r²SCAN run on marcasite-type ruthenium diphosphide finished: density = 6.19 g/cc, energy relative to competing phases = -76 meV/atom, atomization energy per atom = 5.05 eV per atom [experiment: density = 6.261 g/cm³ (x-ray)]
r²SCAN run on K3La2AsS2 (R-3m) finished: density = 2.82 g/cc, energy relative to competing phases = 18 meV/atom, atomization energy per atom = 3.94 eV per atom, total density of states (TDOS) at E_F = 0.37 per eV per atom
r²SCAN run on ZnGa2SiAs4 (I-42m) finished: density = 5.00 g/cc, energy relative to competing phases = 1 meV/atom, atomization energy per atom = 3.27 eV per atom
r²SCAN run on YScAl6 (P4/mmm) finished: density = 3.40 g/cc, energy relative to competing phases = 22 meV/atom, atomization energy per atom = 4.17 eV per atom, total density of states (TDOS) at E_F = 0.30 per eV per atom
r²SCAN run on Y2Ir3Ge5 (Ibam) finished: density = 10.34 g/cc, energy relative to competing phases = -2 meV/atom, atomization energy per atom = 5.68 eV per atom, total density of states (TDOS) at E_F = 0.34 per eV per atom
r²SCAN run on Ca3LaV4O12 (Im-3) finished: density = 4.95 g/cc, energy relative to competing phases = 10 meV/atom, atomization energy per atom = 6.24 eV per atom, total density of states (TDOS) at E_F = 0.28 per eV per atom
r²SCAN run on CaLu3CO3 (R3m) finished: density = 9.46 g/cc, energy relative to competing phases = 74 meV/atom, atomization energy per atom = 6.41 eV per atom, total density of states (TDOS) at E_F = 0.17 per eV per atom
r²SCAN run on CaNiAl4As2 (R-3m) finished: density = 3.92 g/cc, energy relative to competing phases = 26 meV/atom, atomization energy per atom = 4.07 eV per atom, total density of states (TDOS) at E_F = 0.14 per eV per atom
r²SCAN run on Ti3In (Pm-3n) finished: density = 5.94 g/cc, energy relative to competing phases = 18 meV/atom, atomization energy per atom = 4.29 eV per atom, total density of states (TDOS) at E_F = 1.12 per eV per atom
r²SCAN+D3 run on dititanium nitride (R-3m) finished: density = 4.96 g/cc, energy relative to competing phases = 80 meV/atom, total density of states (TDOS) at E_F = 0.40 per eV per atom [experiment: Ti2N (P42/mnm): density = 4.91 g/cm³ (X-ray density)]
r²SCAN run on LiZnGeTaN4 (I-4) finished: density = 6.63 g/cc, energy relative to competing phases = 113 meV/atom, atomization energy per atom = 4.95 eV per atom
r²SCAN run on Ti2InN (P63/mmc) finished: density = 6.52 g/cc, energy relative to competing phases = -52 meV/atom, atomization energy per atom = 5.35 eV per atom, total density of states (TDOS) at E_F = 0.56 per eV per atom [experiment: density = 6.54 g/cm³ (hexagonal, X-ray density)]